Computed values

According to MS0, Ga8Bi4As3Sb [P3m1] has a reflectivity R(λ = 589 nm) of 46.60 %, an index of refraction at 589 nm of 4.649, a k (589 nm) of 1.706, an index of refraction at 193 nm of 0.940 and a k (193 nm) of 2.297.
According to r2SCAN+rVV10, Ba₂TaO₄ [I4/mmm, no. 139] (uniaxial [001] strain of -0.8%) has a cell volume per atom of 15.8 A^3/atom.
At the SevenNet-0 (machine-learned potential) level, LiHoO2 [R-3m] shows a cell volume per atom of 12.4 A^3/atom.
At the WC level, CoGaGe [P4/nmm, no. 129] shows a magnetization M of 0.14 μB/atom.